Calculated properties

crystal & symmetry & system & theory & result \\
\hline
Sc3ZnC & P63/m & on the lattice of Sc3ZnO & revTPSS & density of states N(E) averaged over approximately E$_{F}$ ± 0.2 eV 0.671 states/eV per atom \\
NbRuNiCu & Pmmm, orthorhombic & - & r²SCAN & density of states N(E) averaged over approximately E$_{F}$ ± 0.2 eV 0.270 states/eV per atom; average v$_{F}$ 3.747 10⁵ m/s; ħω_p (directional average) 3.093 eV; ρ$_{0λ}$ averaged over transport directions 27.62 10⁻¹⁶ Ω m² \\
TiCuAl & Imma, orthorhombic & - & PBEsol & density of states N(E) averaged over approximately E$_{F}$ ± 0.2 eV 0.828 states/eV per atom; spin polarization near E$_{F}$ -16.96 %; Hill-averaged shear modulus G$_{H}$ 84.12 GPa; polycrystalline Young's modulus (Hill) 208.9 GPa; max. atomic spin moment m$_{s}$ 0.706 μ_B; ħω_p (directional average) 3.543 eV \\
Ba$_{2}$Pd$_{3}$ & Immm, orthorhombic & constrained to the Sr$_{2}$Pd$_{3}$ lattice & rev-vdW-DF2+U & density of states N(E) averaged over approximately E$_{F}$ ± 0.2 eV 0.291 states/eV per atom \\